We ran v2-sregTM on Ti₂Fe₂RhPtAl₂ [P-4m2] and found that its calculated energy gap is 0.00 eV. When TiNbO₄ (titanium niobium oxide) [I-4m2] (constrained to the HfNbO₄ lattice) is calculated with EV93, the spin polarization P close to the Fermi level is 82.45 % and the largest on-site spin moment is 0.588 μ_B. When the Sc-Pt-Cu-Sn compound ScPtCuSn [F-43m] is calculated with r2SCAN meta-GGA, the DOS within ~0.2 eV of EF is 0.325 states/eV per atom and the ⟨vF⟩ is 5.448 10⁵ m/s. We ran PET-OMat-S (machine-learned potential) on Nb2MoAl [Fm-3m] and found that its V/N is 17.0 Å³ per atom. We ran MACE-MPA-0 (machine-learned potential) on Ni₆CuGe (nickel copper germanide) [P-6m2] and found that its lowest Γ-point phonon frequency excluding acoustic modes (imaginary reported as negative) is 88.49 cm⁻¹. When TiRuO₃ (titanium ruthenium oxide) [R3c] is calculated with r2SCAN+rVV10, the calculated Eg^dir is 0.636 eV. We ran AM05 on TaV₅C₄ (tantalum vanadium carbide) [P4/m] and found that its DOS within ~0.2 eV of EF is 0.539 states/eV per atom. We ran r2SCAN meta-GGA on In₄BNP₄ [R3m] and found that its a-axis length is 3.862 Å, its cell length c is 48.18 Å, its mass density is 4.867 g/cm³, its avg. NN distance rNN is 2.270 Å, its shortest B nearest-neighbour distance is 1.940 Å and its longest B bond length in the first coordination shell is 1.940 Å. We ran TPSS on SrAg2GeS3Se [P21] (remark: doubtful: it includes the strain energy of another functional's geometry) and found that its formation energy from the elements is -0.72 eV atom⁻¹. We ran PET-OMat-S (machine-learned potential) on Zr₄MnPdP₂ (zirconium manganese palladium phosphide) [Pm] and found that its bulk modulus K is 135 GPa. When Ca₃Ga₂O₆ (calcium gallium oxide) [I4/mmm] (under uniaxial strain of +2% in the [100] direction) is calculated with DFT (PBEsol), the optical transition energy (median) is 8.158 eV, the strain energy Es is 0.389 meV atom⁻¹ and the σ (uniaxial, tension positive) is 0.598 GPa. We ran r2SCAN meta-GGA on NbV4Rh [F-43m] (-1.5% uniaxial strain along [001]) and found that its mass density is 7.807 g/cm³, its avg. NN distance rNN is 2.590 Å, its shortest Rh nearest-neighbour distance is 2.864 Å, its longest Rh bond length in the first coordination shell is 3.022 Å and its average strain perpendicular to the loading direction is 0.548 %.